[DFT (r2SCAN)] orthorhombic Mg₂GaPN₄ (Pmn2₁): rms vibrational amplitude of magnesium along a single axis at T = 298 K = 0.069 angstrom, rms vibrational amplitude of gallium along a single axis at T = 298 K = 0.060 angstrom, rms vibrational amplitude of phosphorus along a single axis at T = 298 K = 0.052 angstrom, rms vibrational amplitude of nitrogen along a single axis at T = 298 K = 0.064 angstrom
[DFT (r2SCAN)] olivine-type Mg₂GeSe₄: rms vibrational amplitude of magnesium along a single axis at T = 298 K = 0.119 angstrom, rms vibrational amplitude of germanium along a single axis at T = 298 K = 0.094 angstrom, rms vibrational amplitude of selenium along a single axis at T = 298 K = 0.101 angstrom
[DFT (r2SCAN)] ThCr2Si2-type BaRh2As2 (I4/mmm): rms vibrational amplitude of barium along a single axis at T = 298 K = 0.106 angstrom, rms vibrational amplitude of rhodium along a single axis at T = 298 K = 0.082 angstrom, rms vibrational amplitude of arsenic along a single axis at T = 298 K = 0.086 angstrom
[DFT (r2SCAN)] rhombohedral SrHfO₃ (R-3): rms vibrational amplitude of strontium along a single axis at T = 298 K = 0.088 angstrom, rms vibrational amplitude of hafnium along a single axis at T = 298 K = 0.065 angstrom, rms vibrational amplitude of oxygen along a single axis at T = 298 K = 0.088 angstrom
[r2SCAN+U] rhombohedral ScCr₂VO₆ (R3): rms vibrational amplitude of scandium along a single axis at T = 298 K = 0.062 angstrom, rms vibrational amplitude of chromium along a single axis at T = 298 K = 0.054 angstrom, rms vibrational amplitude of vanadium along a single axis at T = 298 K = 0.057 angstrom, rms vibrational amplitude of oxygen along a single axis at T = 298 K = 0.067 angstrom
[DFT (r2SCAN)] monoclinic TbCuS₂ (P2₁/c): rms vibrational amplitude of terbium along a single axis at T = 298 K = 0.082 angstrom, rms vibrational amplitude of copper along a single axis at T = 298 K = 0.116 angstrom, rms vibrational amplitude of sulfur along a single axis at T = 298 K = 0.083 angstrom
[DFT (r2SCAN)] BaAs2O6 (C2/c): rms vibrational amplitude of barium along a single axis at T = 298 K = 0.090 angstrom, rms vibrational amplitude of arsenic along a single axis at T = 298 K = 0.076 angstrom, rms vibrational amplitude of oxygen along a single axis at T = 298 K = 0.096 angstrom
[r2SCAN+U] Fe2TeO6 (P42/mnm): rms vibrational amplitude of iron along a single axis at T = 298 K = 0.063 angstrom, rms vibrational amplitude of tellurium along a single axis at T = 298 K = 0.050 angstrom, rms vibrational amplitude of oxygen along a single axis at T = 298 K = 0.072 angstrom